Computed values

crystal & case & theory & remark & Co 2p3/2 core-level shift with respect to the substrate line [eV] \\
\hline
bare Co(0001) & surface Co atom (bonded to 9 Co, and to C and N of the adsorbate; 0.1 Å below the adsorbate-free surface's top heavy atom) beside intact adsorbed benzotriazole, coverage 1.19 per nm² & PBEsol ΔSCF on r2SCAN+rVV10 geometries & its lab check passed, but had no case like this; about the mean of a spin-split line & -0.24 \\